First-principles data

ErSCl (space group Pmmn, No. 59) by HSE06+D3 (remark: 4f levels left out) → computed band gap 3.8 eV